First-principles data

Ta3N5(011)–RuAl(110) interface
functional: r2SCAN+rVV10
remark: this method failed its lab check
interface separation energy: 1.99 J m⁻²
Wad (capped at 2γ_metal): 1.99 J m⁻²
θc: 105 degrees

tetragonal Cu2ZnGeS4(001) covered by tetragonal SnO(001)
functional: r2SCAN+rVV10 with HSE06 band edges
valence band offset of the film with respect to the substrate: 0.23 eV
conduction band offset of the film with respect to the substrate: -1.18 eV

Bi substituting for Si at the interface between GaP and the Si(001) substrate, 0.84·10¹⁴ at./cm²
functional: DFT (r2SCAN)
E_seg (from bulk Si): 0.04 eV

tetragonal CuAlS2(110) covered by tetragonal CuGaS2(110)
functional: hybrid DFT (HSE06)
valence band offset of the film with respect to the substrate: 0.26 eV

Ama2 Sr2SnS4(010) on I4/mmm Ba2HfS4(001)
functional: r2SCAN+rVV10
work of separation per unit area: 0.45 J m⁻²
shortest interatomic distance across the interface: 2.77 Å
interface dipole: -0.04 eV

Sb in place of Si at the interface of Sc3Si5(11-20) on Si(001), 1.12×10¹⁴ per cm²
functional: hybrid DFT (HSE06)
remark: an idealized interface; the same calculation in r2SCAN failed its lab check
E_seg (from bulk Si): -1.56 eV
energy of segregation to the interface from within Sc3Si5: -0.46 eV
energy to move the dopant from the silicon interior to the Sc3Si5 interior: -1.09 eV
ΔφBn, doped minus clean interface: -0.03 eV

hexagonal ZnO(11-20) covered by monoclinic ZrSe3(001)
functional: r2SCAN+rVV10 with HSE06 band edges
valence band offset of the film with respect to the substrate: 0.72 eV
conduction band offset of the film with respect to the substrate: -0.85 eV

Hg0.125Mg0.875Se/Hg0.1875Mg0.8125S0.1875Se0.8125 on InP(001)
functional: HSE06 + spin-orbit coupling
conduction band offset of the second layer with respect to the first layer: -0.115 eV
valence band offset of the first layer with respect to the second layer: -0.012 eV
calculated bandgap of the first layer: 2.630 eV
calculated bandgap of the second layer: 2.503 eV

F-43m ZnS(110) on F-43m SiGe(110)
functional: r2SCAN+rVV10
work of separation per unit interface area: 1.87 J m⁻²
shortest interatomic distance across the interface: 2.25 Å
interface dipole: -0.39 eV

tetragonal AlInP2(001) [zincblende (100)] covered by tetragonal CoPt(001)
functional: r2SCAN+rVV10
remark: this method failed a lab check: work of separation
work of separation per unit area: 2.44 J m⁻²

tetragonal Cu2HgSiTe4(103) covered by hexagonal MoS2(0001)
functional: r2SCAN+rVV10 with HSE06 band edges
valence band offset of the film with respect to the substrate: -0.76 eV
conduction band offset of the film with respect to the substrate: -0.01 eV

ZnF2(110)–In(101) interface
functional: r2SCAN+rVV10
vertical distance across the interface: 2.20 Å

amorphous Mg0.7P0.3O1.45 on a 4H-SiC substrate
functional: r2SCAN with hybrid band edges
remark: a learned potential made the glass
valence band offset (VBO, barrier for holes): 2.89 eV

rutile IrO2(100)/orthorhombic La2TiO5(001) Schottky contact
functional: r2SCAN+rVV10 with HSE06 band edges
remark: this method failed a lab check: a barrier's change between two metals on one substrate
barrier height ΦBn: 2.74 eV
barrier height ΦBp: 2.35 eV

film of LaRu2 on InAlAs2(110)
functional: r2SCAN with HSE06 band edges
remark: this method failed its lab check
barrier height ΦBn: 0.24 eV
barrier height ΦBp: 1.12 eV

film of Pt3Zn on 3C-SiC(110)
functional: r2SCAN with HSE06 band edges
remark: this method failed its lab check
barrier height ΦBn: 0.60 eV
barrier height ΦBp: 1.62 eV

1L-MoSe2/NbSe2
functional: r2SCAN+rVV10 with HSE06 band edges
remark: this method failed a lab check: a barrier's change between two contacts, against spectra
barrier height ΦBn: 1.645 eV
barrier height ΦBp: 0.16 eV

orthorhombic FeP2(010) covered by orthorhombic BaCu2Se2(001)
functional: r2SCAN+rVV10 with HSE06 band edges
valence band offset of the film with respect to the substrate: 0.69 eV
conduction band offset of the film with respect to the substrate: 0.76 eV

tetragonal HfO2(001) covered by tetragonal AgYTe2(001)
functional: r2SCAN+rVV10 with HSE06 band edges
valence band offset of the film with respect to the substrate: 3.94 eV
conduction band offset of the film with respect to the substrate: -0.93 eV

AlAs0.125Sb0.875/Al0.875Ga0.125Sb on GaSb(001)
functional: HSE06 + spin-orbit coupling
conduction band offset of the second layer with respect to the first layer: 0.012 eV
valence band offset of the first layer with respect to the second layer: -0.126 eV
calculated bandgap of the first layer: 1.508 eV
calculated bandgap of the second layer: 1.394 eV

junction between InxAl1−xP (x = 0.5) and GaAs, (001) orientation, at the in-plane lattice constant of GaAs
functional: HSE06 + spin-orbit coupling
conduction band offset of the second layer with respect to the first layer: -0.136 eV
valence band offset of the first layer with respect to the second layer: -0.759 eV
calculated bandgap of the first layer: 2.199 eV
calculated bandgap of the second layer: 1.304 eV
lab value: the interface of GaAs with In0.5Al0.5P: conduction band offset 0.31 eV (In0.5Al0.5P's edge is the higher), valence band offset 0.62 eV (GaAs's edge is the higher)

amorphous Ta0.6Mg0.4O1.9 on a 4H-SiC substrate
functional: dielectric-dependent PBE0
remark: a learned potential made the glass
calculated band gap of the dielectric: 6.275 eV

film of ZrSi on Si(001), with W segregated at the interface
functional: r2SCAN with HSE06 band edges
remark: this method failed its lab check
barrier height ΦBn: 0.48 eV
barrier height ΦBp: 0.64 eV

cubic Ge(100) covered by rhombohedral AgScO2(01-12)
functional: r2SCAN+rVV10 with HSE06 band edges
valence band offset of the film with respect to the substrate: -2.36 eV
conduction band offset of the film with respect to the substrate: 0.49 eV